compound, symmetry, case, method, remark, result
"C:ZrO2 in the antipolar Pbca phase, 3.12 cation% C", -, "stress-free, one quasi-random Zr31CO64 cell", HSE06 on r²SCAN+rVV10 geometries, not checked against measurements, "ΔE_HOMO relative to the polar Pca2_1 phase, aligned at the anions 0.01 eV; conduction band minimum relative to that of the polar Pca21 phase (aligned at the anions) -0.11 eV"
a-SiO2 with 4.1 OH/nm², -, "reaction O-H* + (O)2GaEt* → (O)3Ga* + C2H6 (later ligand exchange; following O-H* + GaEt3 → O-GaEt2* + C2H6 and then O-H* + O-GaEt2* → (O)2GaEt* + C2H6; the grafted Ga is bonded to two O of the surface), 1.45 nm² cell", RPBE//r²SCAN+rVV10, r2SCAN+rVV10 missed its lab check on barriers; may be largely strain; one patch of a glass that a learned potential made, "forward reaction barrier, Ea,fwd 1.91 eV; reverse barrier from the adsorbed products 1.18 eV"
pair of neutral Ge and Au atoms in vacuum, -, lowest electronic state found, scalar-relativistic r²SCAN, -, highest occupied one-electron energy level at an internuclear separation of 0.35 Å -3.67 eV; highest occupied one-electron energy level at an internuclear separation of 0.4 Å -4.14 eV; highest occupied one-electron energy level at an internuclear separation of 0.45 Å -4.39 eV; highest occupied one-electron energy level at an internuclear separation of 0.5 Å -4.18 eV; highest occupied one-electron energy level at an internuclear separation of 0.6 Å -4.21 eV; highest occupied one-electron energy level at an internuclear separation of 0.7 Å -4.55 eV
cubic yttrium(III) oxide, "Ia-3, No. 206", "Al interstitial (Al_i), in the lowest form on its migration path", HSE06 hybrid DFT, not checked against measurements, "min eig(Pij), elastic dipole tensor, q = +3, EF − E_VBM = 0 (positive for expansion) 13.8 eV; median eigenvalue of Pij for q = +3 and EF = Ev (positive = lattice expansion) 14.9 eV; largest principal value of the elastic dipole tensor in charge state +3 with the Fermi level at the VBM (positive for lattice expansion) 17.9 eV"
O-vacancy defect in an a-In-Zn-O film composition of In:Zn = 1:3 (atomic), -, 153-atom sample no. 5, HSE06 (relaxed in HSE06), a learned potential made the glass; not checked against measurements; the RPA puts such levels lower in energy, EC − ε(+2/0) with each charge state at its lowest-energy site -0.05 eV
Ta in place of one Ru atom 2.3 Å below the stepped Ru(10-15) surface, -, -, rev-vdW-DF2, -, height h of Ta above the top atoms of the bare surface -2.24 angstrom; off-site displacement of Ta 0.05 angstrom; distance from the tantalum atom to its nearest ruthenium neighbor 2.55 angstrom; Bader net atomic charge Q(Ta) 1.29 e; largest atomic displacement in the host lattice 0.08 angstrom
the reaction CH3CH2C(O)CHCHCHCH* + O* → CH3CHC(O)CHCHCHCH* + OH* on Ni(111), -, -, r²SCAN+rVV10//rev-vdW-DF2, "the same calculation in rev-vdW-DF2 missed its lab check; the barrier may be too low, as DFT didn't follow the whole path", activation barrier with respect to the separately adsorbed reactants 0.67 eV
near-interface V_O for SiO2 on the polar c-plane faces of 4H-SiC, -, "5.2 Å into the amorphous SiO2 from interface 1, the Si face, (0001), of 4H-SiC against SiO2, total charge 0, reaction: Si-Si + HF → Si-F + H-Si", RPBE + transition-state theory with a kT/h prefactor, one path at one site in one model; not checked against measurements, "order of magnitude, log10(k/s⁻¹), of the forward rate with zero-point vibrational energy correction at 125 °C -5.4; order of magnitude, log10(k/s⁻¹), of the forward rate with zero-point vibrational energy correction at 400 °C 2.3; common logarithm of the zero-point-corrected back-reaction rate in s⁻¹ at 125 °C -26.1; common logarithm of the zero-point-corrected back-reaction rate in s⁻¹ at 400 °C -9.9"
the transition state of the gas-phase protolysis IrCp(CO)2 + HCl → IrCl(CO)2 + CpH, -, singlet path, ωB97X-D3(BJ), -, bond-breaking Ir···C distance 2.24 angstrom; MBO(Ir–C) for the breaking bond 1.78; bond-breaking H···Cl distance 1.71 angstrom; MBO(H–Cl) for the breaking bond 0.41; r(Ir–Cl) for the bond being formed 3.16 angstrom; Mayer bond index for the forming Ir-Cl bond 0.23
CHCHCHC adsorbed on the Al-terminated θ-CuAl2(001) surface, -, -, r²SCAN+rVV10//rev-vdW-DF2, the same calculation in rev-vdW-DF2 missed its lab check, formation energy ΔEf with respect to gaseous CH4 and H2 5.19 eV
"As-doped Si3Ge (P-4m2, 6.25% of Ge sites substituted, 7.5×10²⁰ cm⁻³)", -, "ordered alloy, periodic array of neutral dopants, at the undoped r2SCAN lattice, no spin-orbit coupling", HSE06 on r²SCAN geometries, this method missed its lab check; the sampled k-points may miss some valleys, Fermi energy EF above the valence-band maximum (VBM) 1.276 eV; electron optical effective mass 0.432 m0; unscreened Drude plasma energy 1.55 eV
"dissociative electron ionisation of isolated WCl5(OH2) (products: WCl5, H2O⁺, 2 e⁻)", -, -, ωB97M-V//ωB97X-D3(BJ), not checked against measurements, thermochemical onset at 0 K 13.12 eV